1. a free-standing (100) film of 6 cation layers cut from rutile (P42/mnm) TiO2, 2×2 cell, with 3 HF taken up on each face per 54 Å² cell: r2SCAN+rVV10 (remark: not checked against measurements) surface stress σ$_s$ parallel to the 5.90 Å side of the cell (+ tensile, − compressive) -0.18 N/m, diagonal component of the surface stress tensor perpendicular to the 5.90 Å lattice vector (tension taken as positive) -0.30 N/m, absolute shear surface stress along the 5.90 Å lattice vector 0.00 N/m